First-principles data

Calculations on Mn3Pt5SnSb (No. 166) with GGA-PBE yield an energy of formation of -0.27 eV per atom.

Calculations on Ga6P5As (Pmm2) (-0.8% biaxial strain in the (100) plane) with GFN1-xTB (tight binding) yield an energy relative to the unstrained cell of 1.209 meV/atom and a mean in-plane stress, positive in tension of -1.080 GPa.